DFT results

We ran r2SCAN on HSE06 geometries on the (Ga_{Si} + C_{O}) complex in α-quartz silica (P3₂21) (charge -1, spin 1, about C1 symmetry, nucleus: O with 2 Si at 1.61 to 1.62 Å, 2.81 Å from the atom with the most spin) (remark: in a test radical the isotropic part was over 25% off the all-electron value) and found that its isotropic ¹⁷O hyperfine coupling a is -10.5 MHz and its axial ¹⁷O hyperfine coupling b (A∥ = a + 2b) is -2.81 MHz.